First-principles data

With DFT-r2SCAN, we obtain for LaO₈RbS₂ [P2/c] an energy above the convex hull of 19 meV/atom, a cohesion energy of 5.04 eV atom⁻¹ and a density of 3.61 g/cc. Calculations on Ba₂F₈Pb [Cm] with r²SCAN + SOC yield a r2SCAN band gap with spin-orbit coupling of 3.08 eV. With DFT-r2SCAN, we obtain for Pd4Au3Bi2 [C2/m] an absorption cross section per unit volume of a small sphere in water from 400 to 700 nm of 18 μm²/μm³ and an absorption cross section per unit volume of a small sphere in water from 700 to 1350 nm of 5.3 μm²/μm³. With DFT-r2SCAN, we obtain for Ga₂NiPt₄Sc [P4/mmm] a cell volume per atom of 14.7 Å³/atom. With DFT-r2SCAN, we obtain for MnPd₇ [Cmmm] a 3d orbital population per Mn atom (occupied states) of 5.4, a manganese 3d band centre (filled states only, Fermi level at zero) of -2.80 eV, a 4d orbital population per Pd atom (occupied states) of 9.3 and a palladium 4d band centre (filled states only, Fermi level at zero) of -2.59 eV. With DFT-r2SCAN, we obtain for AgS₄Ti₂ [Fd-3m] an ε_2^inter(0.5 eV) of 11, an ε_2^inter(0.75 eV) of 11, an ε_2^inter(1 eV) of 6.5, an ε_2^inter(1.25 eV) of 4.8, an ε_2^inter(1.5 eV) of 6.3 and an ε_2^inter(2 eV) of 7.5. With DFT-r2SCAN, we obtain for Ni4GaGe [Pmc21] an average Bader volume of Ni of 11.2 Å3, an average Bader volume of Ga of 11.3 Å3 and an average Bader volume of Ge of 12.6 Å3. Calculations on BrI₂Li₂Na [Cmc2₁] with r²SCAN+rVV10 yield an average Bader volume of Na of 10.9 Å3, an average Bader volume of Li of 4.0 Å3, an average Bader volume of I of 60.7 Å3 and an average Bader volume of Br of 50.1 Å3. Calculations on CaMgSe₄Sr₂ [P2/m] with r²SCAN+rVV10 yield a single-crystal elastic constant C44 of 36.1 GPa, a single-crystal elastic constant C55 of 38.1 GPa, a single-crystal elastic constant C66 of 33.4 GPa, a single-crystal elastic constant C15 of -6.2 GPa, a single-crystal elastic constant C25 of 5.7 GPa and a single-crystal elastic constant C35 of 2.1 GPa. With r²SCAN+U, we obtain for BaO₆PuY [P-31c] an EFG tensor eigenvalue V_zz for Ba of -2.57 ×10²¹ V/m², a η of the EFG at Ba of 0.00, an unsigned quadrupole coupling constant (QCC) of Ba of 14.7 MHz, a position of the highest-frequency peak in the barium NQR spectrum of 7.34 MHz, an EFG tensor eigenvalue V_zz for Y of 7.64 ×10²¹ V/m² and a η of the EFG at Y of 0.00. Calculations on O₆PuU₂ [Immm] with r²SCAN+U yield a cell volume per atom of 13.5 Å³/atom. Calculations on AuSnSr [Pnma] with DFT-r2SCAN yield a single-crystal elastic constant C44 of 40.6 GPa, a single-crystal elastic constant C55 of 31.2 GPa and a single-crystal elastic constant C66 of 28.1 GPa.